Simulation summary

OFR2 predicts that AlSe2 in Pa-3 (remark: doubtful: it includes the strain energy of another functional's geometry) has a heat of formation of -0.6 eV atom⁻¹.
DFT-PBEsol gives BaLaMn2S5 in #123 a heat of formation of -1.4 eV atom⁻¹.
DFT-HSE06 gives NaBaAs in #189 a heat of formation of -1.0 eV atom⁻¹.
RPA@PBEsol gives MgMnIrPt in F-43m (remark: not the ground state; doubtful: it includes the strain energy of another functional's geometry) a heat of formation of -0.5 eV atom⁻¹.
SevenNet-l3i5 (machine-learned potential) predicts that magnesium orthogermanate (Mg2GeO4) in #122 has a heat of formation of -2.3 eV atom⁻¹.
r2SCAN+D3(BJ) predicts that Cu2VTe3Se in Cm has a heat of formation of -0.2 eV atom⁻¹.
DFT-PBEsol predicts that La6P2SbAs3 in #8 has a heat of formation of -1.5 eV atom⁻¹.
BEEF-vdW gives Ta4Ni3 in #191 a heat of formation of -0.2 eV atom⁻¹.
SevenNet-0 (machine-learned potential) predicts that Cu2ZnZrSe4 in #121 has a heat of formation of -0.6 eV atom⁻¹.
DFT-PBEsol predicts that MoMn3 in Cmcm has a heat of formation of 0.1 eV atom⁻¹.
DFT-PBEsol predicts that ZrRuCuAl in F-43m has a heat of formation of -0.4 eV atom⁻¹.
DFT-r2SCAN gives Al2AsBi in I-42d a heat of formation of -0.3 eV atom⁻¹.
MACE-MPA-0 (machine-learned potential) gives PbZn4S5 in I4/mmm a heat of formation of -0.4 eV atom⁻¹.
DFT-PBEsol gives Ta2NiSi3 in #69 a heat of formation of -0.3 eV atom⁻¹.
DFT-r2SCAN gives HfCuSn in #194 a heat of formation of -0.3 eV atom⁻¹.
MACE-MPA-0 (machine-learned potential) gives Mn7Ru in #229 a heat of formation of 0.0 eV atom⁻¹.
DFT-HSE06 predicts that FrRb2TaTe4 in #121 has a heat of formation of -0.9 eV atom⁻¹.
RPA@r2SCAN predicts that VWIn in #156 has a heat of formation of 0.2 eV atom⁻¹.
SevenNet-0 (machine-learned potential) gives Li2SrPH in #63 a heat of formation of -0.7 eV atom⁻¹.
DFT-r2SCAN predicts that Sr8TiRuO12 in R-3 has a heat of formation of -2.9 eV atom⁻¹.
r2SCAN+D4 gives C14H12F4At2N2 in #14 (remark: doubtful: it includes the strain energy of another functional's geometry) a heat of formation of -0.3 eV atom⁻¹.
TM predicts that K2InBiBr6 in #146 has a heat of formation of -1.3 eV atom⁻¹.
DFT-r2SCAN predicts that BaMg2Au2 in #139 has a heat of formation of -0.7 eV atom⁻¹.
DFT-r2SCAN predicts that WAu3Ni in C2/c has a heat of formation of 0.4 eV atom⁻¹.
DFT (LDA) predicts that InAlTe3 in Pm-3m (remark: doubtful: it includes the strain energy of another functional's geometry) has a heat of formation of 0.1 eV atom⁻¹.
SevenNet-l3i5 (machine-learned potential) predicts that Sr4CuAuAs2 in #107 has a heat of formation of -0.8 eV atom⁻¹.
N12 gives caesium lead bromide (CsPbBr3) in #63 a heat of formation of -1.3 eV atom⁻¹.
PET-OMat-S (machine-learned potential) gives Fe5Si in #189 a heat of formation of -0.1 eV atom⁻¹.
DFT (LDA) predicts that Pd2NiSi2 in #156 (remark: doubtful: it includes the strain energy of another functional's geometry) has a heat of formation of -0.1 eV atom⁻¹.
DFT-PBEsol gives Mg4Hf4Cu3AgCd4 in #215 a heat of formation of 0.0 eV atom⁻¹.
r2SCAN+D3(BJ)-ATM predicts that C18H10Te4 in #2 has a heat of formation of 0.2 eV atom⁻¹.
DFT-HSE06 gives NbTi2Si2C5 in P3m1 a heat of formation of -0.1 eV atom⁻¹.